Computed values

4Hc-TaSe2
functional: optB88-vdW
D(E) averaged from about 0.4 eV below to about 0.4 eV above EF: 0.671 states/eV per atom

In3Te4 in R-3m, I_Te (3-fold site), 1 in every 16 substituted
functional: optB86b-vdW
D(E) averaged from about 0.4 eV below to about 0.4 eV above EF: 0.261 states/eV per atom

SrMgIn2Al in I-4m2, Sn_Mg, 1 in every 5 substituted
functional: r2SCAN meta-GGA
D(E) averaged from about 0.4 eV below to about 0.4 eV above EF: 0.277 states/eV per atom

Nb5S2 in P-1, neutral C_i, periodic cell with 28 atoms
functional: HSE06 hybrid DFT
D(E) averaged from about 0.4 eV below to about 0.4 eV above EF: 0.531 states/eV per atom

Sr2Fe2OS2F2 in I4/mmm, neutral Vac_O, periodic cell with 36 atoms
functional: DFT (PBEsol)
D(E) averaged from about 0.4 eV below to about 0.4 eV above EF: 0.404 states/eV per atom
degree of spin polarisation around EF: -31.92 %
largest atomic spin magnetic moment: 3.053 μ_B

Ca2AgTeO6 in P1
functional: mBEEF
D(E) averaged from about 0.4 eV below to about 0.4 eV above EF: 0.256 states/eV per atom

Mg2Ir5B2Ge in P4/mbm, P_B, 1 in every 8 substituted
functional: DFT (PBEsol)
D(E) averaged from about 0.4 eV below to about 0.4 eV above EF: 0.229 states/eV per atom

V6MnCo in P4/mmm, neutral Mn_Co, periodic cell with 32 atoms
functional: r2SCAN meta-GGA
D(E) averaged from about 0.4 eV below to about 0.4 eV above EF: 0.885 states/eV per atom

Cu2GeSTe2 in Cm, neutral Vac_Ge, periodic cell with 30 atoms
functional: r2SCAN meta-GGA
D(E) averaged from about 0.4 eV below to about 0.4 eV above EF: 0.456 states/eV per atom

PtPd9Ag2 in P4/mmm, neutral Ag_Pd (site 4 of 4), periodic cell with 24 atoms
functional: HSE06 hybrid DFT
D(E) averaged from about 0.4 eV below to about 0.4 eV above EF: 0.848 states/eV per atom

Mg4RhGa in I4/mcm
functional: HSE06 hybrid DFT
D(E) averaged from about 0.4 eV below to about 0.4 eV above EF: 0.311 states/eV per atom

RhCo7 in P-6m2
functional: r2SCAN-L
D(E) averaged from about 0.4 eV below to about 0.4 eV above EF: 0.928 states/eV per atom
degree of spin polarisation around EF: -53.27 %
largest atomic spin magnetic moment: 1.730 μ_B

WMoRu5Ir in Amm2
functional: HISS
D(E) averaged from about 0.4 eV below to about 0.4 eV above EF: 0.581 states/eV per atom

Y3CuAg2 in P4/mmm
functional: r2SCAN+D3(BJ)
remark: doubtful
D(E) averaged from about 0.4 eV below to about 0.4 eV above EF: 0.666 states/eV per atom

La2CuIn7 in P4mm
functional: DFT (PBEsol)
D(E) averaged from about 0.4 eV below to about 0.4 eV above EF: 0.420 states/eV per atom

CrGeO4 in I4_1md
functional: DFT-LDA
D(E) averaged from about 0.4 eV below to about 0.4 eV above EF: 0.207 states/eV per atom
degree of spin polarisation around EF: 97.49 %
largest atomic spin magnetic moment: 1.951 μ_B

MgMnIn4S8 in R3m, Hg substituting for In (4-fold site), 1 in 8
functional: HSE06 hybrid DFT
remark: not the ground state
D(E) averaged from about 0.4 eV below to about 0.4 eV above EF: 0.095 states/eV per atom
degree of spin polarisation around EF: 99.84 %
net spin magnetisation per cell: 9 μ_B
largest atomic spin magnetic moment: 4.549 μ_B

Ga2Al3N4P in R3m, neutral Al vacancy (site 2 of 3), 30-atom cell
functional: DFT (PBEsol)
remark: doubtful: it relaxed to a cell whose proportions differ from the given one's by over 8%
D(E) averaged from about 0.4 eV below to about 0.4 eV above EF: 0.074 states/eV per atom

Mg4Pd5Bi4 in R3m, neutral Vac_Mg (11-fold site), periodic cell with 52 atoms
functional: r2SCAN meta-GGA
D(E) averaged from about 0.4 eV below to about 0.4 eV above EF: 0.365 states/eV per atom

NbPt8 in I4/mmm, neutral O_i, periodic cell with 27 atoms
functional: MVS
D(E) averaged from about 0.4 eV below to about 0.4 eV above EF: 0.703 states/eV per atom

ZrNbMn4 in F-43m, neutral Mn_Zr, periodic cell with 24 atoms
functional: DFT (PBEsol)
D(E) averaged from about 0.4 eV below to about 0.4 eV above EF: 1.372 states/eV per atom
degree of spin polarisation around EF: 9.37 %
net spin magnetisation per cell: 13.23 μ_B
largest atomic spin magnetic moment: 3.083 μ_B

Ti3CoS6 in R-3, neutral Vac_S, periodic cell with 30 atoms
functional: DFT (PBEsol)
D(E) averaged from about 0.4 eV below to about 0.4 eV above EF: 0.549 states/eV per atom

Fr3As in P6_3/mmc, neutral O_i, periodic cell with 24 atoms
functional: HSE06 hybrid DFT
D(E) averaged from about 0.4 eV below to about 0.4 eV above EF: 0.947 states/eV per atom

Nb5Te in C2/m, I_Te, 1 in every 4 substituted
functional: r2SCAN meta-GGA
D(E) averaged from about 0.4 eV below to about 0.4 eV above EF: 0.717 states/eV per atom